| Compound | Space group | Functional | Remark | ΔH_mix relative to NaAlSe2 (I-42d) and AuAlSe2 (I-42d) [meV atom⁻¹] |
|---|---|---|---|---|
| Al2AuNaSe4 | I-4 | N12 | doubtful: the cell and its end members may not have kept one structure | 14.40 |